Computed values

According to MACE-MPA-0 (machine-learned potential), zinc-blende germanium carbide [No. 216] has a heat of formation of 0.36 eV atom⁻¹.
At the r2SCAN level, Ge5 Si7 [No. 25] (remark: doubtful: it includes the strain energy of another functional's geometry) shows a heat of formation of 0.02 eV atom⁻¹.
According to PBE, Fe6 Ga6 Sc1 [No. 71] has a heat of formation of -0.31 eV atom⁻¹.
At the PBEsol level, Ge1 Pb12 Sn1 [No. 160] shows a heat of formation of 0.30 eV atom⁻¹.
According to r2SCAN+rVV10, Cr1 O6 Re1 [No. 99] has a heat of formation of -1.57 eV atom⁻¹.
At the PBE level, Fe1 Mo1 Ni2 [No. 123] shows a heat of formation of -0.02 eV atom⁻¹.
At the SevenNet-0 (machine-learned potential) level, cubic spinel zinc gallate shows a heat of formation of -1.81 eV atom⁻¹.
At the revPBE level, θ-alumina [No. 12] (remark: doubtful: it includes the strain energy of another functional's geometry) shows a heat of formation of -2.82 eV atom⁻¹. As measured, Al2O3 (rhombohedral, R-3c) has a formation enthalpy of -1675.7 kJ/mol (298 K).
According to PBEsol, Al6 Cu2 Ni1 [No. 164] has a heat of formation of -0.28 eV atom⁻¹.
At the r2SCAN+rVV10 level, YAlO3 (yttrium orthoaluminate) [No. 155] (remark: doubtful: it includes the strain energy of another functional's geometry) shows a heat of formation of -3.49 eV atom⁻¹. In experiments on YAlO3 (perovskite, Pnma), the formation enthalpy is -1813.4 kJ/mol (298 K).
At the SevenNet-l3i5 (machine-learned potential) level, Cu2AuCl3 [P-3m1] shows a heat of formation of -0.16 eV atom⁻¹.
At the SevenNet-0 (machine-learned potential) level, InGa3P4 [Amm2] shows a heat of formation of -0.35 eV atom⁻¹.
According to PBE, In1 O6 Tl1 Zr2 [No. 38] (remark: doubtful: it includes the strain energy of another functional's geometry) has a heat of formation of -2.32 eV atom⁻¹.
According to SevenNet-l3i5+D3(BJ) (machine-learned potential), AlB3As4 [P-6m2] has a heat of formation of 0.63 eV atom⁻¹.
According to PBE, B3 Mn3 Tc4 [No. 36] has a heat of formation of -0.25 eV atom⁻¹.
At the PBE level, ZrWO5 [P1] shows a heat of formation of -2.62 eV atom⁻¹.
According to PBEsol, Mg1 O2 Zn1 [No. 156] (P3m1 configuration, 33% heteroatomic pairs) has a heat of formation of -2.10 eV atom⁻¹.
At the MACE-MPA-0 (machine-learned potential) level, InTaO4 (indium tantalate) [No. 115] shows a heat of formation of -2.38 eV atom⁻¹.
At the PBEsol level, Hf2 Mo3 N5 [No. 166] shows a heat of formation of -0.95 eV atom⁻¹.
According to PBEsol, La1 Pt5 [No. 191] has a heat of formation of -0.74 eV atom⁻¹.
At the PET-OMAD-S+D3(BJ) (machine-learned potential) level, BaHfS3 (barium hafnium sulfide) [No. 99] shows a heat of formation of -2.00 eV atom⁻¹.
According to PBEsol, a two-dimensional (2D) nanosheet of TaIrTe4 (tantalum iridium telluride) has a heat of formation of -0.24 eV atom⁻¹.
According to LDA, Hf3 O8 Ti1 [No. 38] (remark: doubtful: it includes the strain energy of another functional's geometry) has a heat of formation of -3.85 eV atom⁻¹.
According to LDA, Cd1 Hg1 Se5 Sn3 [No. 8] has a heat of formation of -0.34 eV atom⁻¹.
At the PBEsol level, RuW2NbO8 [Cmmm] shows a heat of formation of -2.02 eV atom⁻¹.
At the PBE+D3(BJ) level, LaLuAl2O6 [Pmma] (Pmma order with 33% unlike pairs) (remark: doubtful: it includes the strain energy of another functional's geometry) shows a heat of formation of -3.41 eV atom⁻¹.
At the PBEsol level, Bi1 K2 O6 Ta1 [No. 38] shows a heat of formation of -1.92 eV atom⁻¹.
According to PBEsol, C3 Hf2 Ta1 [No. 71] has a heat of formation of -0.95 eV atom⁻¹.
According to MACE-MPA-0 (machine-learned potential), Ga3 Ge2 [No. 127] has a heat of formation of 0.15 eV atom⁻¹.
According to MACE-MPA-0 (machine-learned potential), Al2 Co1 Cu1 [No. 10] has a heat of formation of -0.19 eV atom⁻¹.
At the LDA level, Mo1 O9 W2 [No. 123] shows a heat of formation of -2.49 eV atom⁻¹.
According to PBE, Hf1 O6 Sr2 Zr1 [No. 53] (remark: doubtful: it includes the strain energy of another functional's geometry) has a heat of formation of -3.51 eV atom⁻¹.